Computed values

1. Ba2F6Zn [P-3m1]: SevenNet-0+D3(BJ) (machine-learned potential) minimum optical phonon frequency ω_min at the Γ point (imaginary modes negative) -64.48 cm^-1
2. Si [P21/m], at 6 GPa: PBEsol minimum optical phonon frequency ω_min at the Γ point (imaginary modes negative) -37.78 cm^-1
3. InN3Sc2 [Immm], at 15 GPa: PET-OMat-S (machine-learned potential) minimum optical phonon frequency ω_min at the Γ point (imaginary modes negative) 158.9 cm^-1, mean phonon thermal conductivity κph at a temperature of 300 K 21.76 W/m-K, average κL at 300 K (isotopically pure) 21.79 W/m-K
4. Ba2Cu2SSeTe [Cm], +1% biaxial strain in the (001) plane: PBEsol minimum optical phonon frequency ω_min at the Γ point (imaginary modes negative) 45.69 cm^-1
5. H2O3PRbS [Cm]: MACE-MPA-0 (machine-learned potential) minimum optical phonon frequency ω_min at the Γ point (imaginary modes negative) 64.97 cm^-1
6. CsNaOsO4 [I-4], on the lattice of RbNaOsO4: optPBE-vdW minimum optical phonon frequency ω_min at the Γ point (imaginary modes negative) 74.52 cm^-1
7. Hf2PtS8Sn [C2/m]: PBEsol minimum optical phonon frequency ω_min at the Γ point (imaginary modes negative) -71.56 cm^-1
8. CsNbSe4Tl2 [I-42m], on the lattice of RbTl2NbSe4: PBEsol minimum optical phonon frequency ω_min at the Γ point (imaginary modes negative) 22.42 cm^-1, mean electronic dielectric constant ε∞ 7.246, zero-frequency electronic refractive index (directional average) 2.692, signed birefringence (nε − nω) -0.456
9. AgIr7 [P4/mmm], -0.5% biaxial strain in the (110) plane: r2SCAN minimum optical phonon frequency ω_min at the Γ point (imaginary modes negative) 51.17 cm^-1
10. Ga3SbNAs3 [Pmm2], on the lattice of Ga3AlNAs3: PET-OMat-S (machine-learned potential) minimum optical phonon frequency ω_min at the Γ point (imaginary modes negative) -51.51 cm^-1
11. Al3Sc2Zn [R-3m]: r2SCAN minimum optical phonon frequency ω_min at the Γ point (imaginary modes negative) 126.6 cm^-1
12. BaN2Si [I-42d], +1.6% biaxial strain in the (110) plane: r2SCAN minimum optical phonon frequency ω_min at the Γ point (imaginary modes negative) 59.07 cm^-1, mean electronic dielectric constant ε∞ 5.609, zero-frequency electronic refractive index (directional average) 2.368
13. CoIr3Ti2 [R-3m]: HSE06 (remark: doubtful: the cells may be in different spin or electronic states, so their differences needn't come from the stated change) minimum optical phonon frequency ω_min at the Γ point (imaginary modes negative) -123.8 cm^-1
14. ordered TiIn0.5Al0.5 [I-4m2]: PBEsol minimum optical phonon frequency ω_min at the Γ point (imaginary modes negative) 143.3 cm^-1, phonon-limited in-plane resistivity ρab at 300 K 37.78 μΩ·cm, c-axis resistivity due to electron-phonon scattering at 300 K 25.38 μΩ·cm, electron-phonon coupling constant λ 0.155, 300 K electron mean free path 9.742 nm
15. Mn2IrGe [P4/mmm]: HSE03 minimum optical phonon frequency ω_min at the Γ point (imaginary modes negative) 122.1 cm^-1
16. CuO3Sr2 [Immm], +2% uniaxial strain along [001]: PET-MAD-S 1.6 (machine-learned potential) minimum optical phonon frequency ω_min at the Γ point (imaginary modes negative) 118.0 cm^-1
17. Cr3N2 [R-3m], on the lattice of Mo3N2: SevenNet-0 (machine-learned potential) minimum optical phonon frequency ω_min at the Γ point (imaginary modes negative) -71.66 cm^-1
18. Al6N4PAs [P3m1]: PET-OMAD-S (machine-learned potential) minimum optical phonon frequency ω_min at the Γ point (imaginary modes negative) 49.07 cm^-1
19. Sc2CdGa [Fm-3m]: HSE06 minimum optical phonon frequency ω_min at the Γ point (imaginary modes negative) 135.8 cm^-1
20. ordered LiSrP0.5As0.5 [P-6m2]: MACE-MPA-0 (machine-learned potential) minimum optical phonon frequency ω_min at the Γ point (imaginary modes negative) 82.68 cm^-1
21. Sn5Ge3Si2 [Cm]: PET-MAD-S 1.6 (machine-learned potential) minimum optical phonon frequency ω_min at the Γ point (imaginary modes negative) 51.30 cm^-1
22. Al2Zr [P6/mmm], -3% uniaxial strain along [1-100]: PET-MAD-S 1.6 (machine-learned potential) minimum optical phonon frequency ω_min at the Γ point (imaginary modes negative) 137.5 cm^-1
23. LiNiZn5 [P4/mmm]: MACE-MPA-0 (machine-learned potential) minimum optical phonon frequency ω_min at the Γ point (imaginary modes negative) 46.93 cm^-1
24. CHfNTi [I-4m2]: MACE-MPA-0 (machine-learned potential) minimum optical phonon frequency ω_min at the Γ point (imaginary modes negative) 162.1 cm^-1
25. ordered Ga0.4Al0.6As0.4Sb0.6 [R3m], at 1.5 GPa: HSE12s minimum optical phonon frequency ω_min at the Γ point (imaginary modes negative) 38.22 cm^-1
26. ordered AuCd0.5Zn0.5 [P4/mmm]: LDA minimum optical phonon frequency ω_min at the Γ point (imaginary modes negative) 69.53 cm^-1
27. In2Ga3P3Sb2 [R3m]: r2SCAN minimum optical phonon frequency ω_min at the Γ point (imaginary modes negative) 30.20 cm^-1
28. vacancy-ordered double perovskite Cl6PtRb2: PBEsol minimum optical phonon frequency ω_min at the Γ point (imaginary modes negative) 45.14 cm^-1
29. Al3LaPt4 [R-3m], +2.25% biaxial strain in the (11-20) plane, other dimensions held: r2SCAN minimum optical phonon frequency ω_min at the Γ point (imaginary modes negative) 59.35 cm^-1
30. AlB2N3 [Cmc21]: r2SCAN minimum optical phonon frequency ω_min at the Γ point (imaginary modes negative) 224.4 cm^-1, mean phonon thermal conductivity κph at a temperature of 300 K 115.4 W/m-K, average κL at 300 K (isotopically pure) 121.3 W/m-K
31. In2GaAlP4 [P3m1], at 8 GPa: GAM minimum optical phonon frequency ω_min at the Γ point (imaginary modes negative) 47.35 cm^-1
32. ordered ScSe0.5S0.5 [R-3m]: HSE06 minimum optical phonon frequency ω_min at the Γ point (imaginary modes negative) 162.8 cm^-1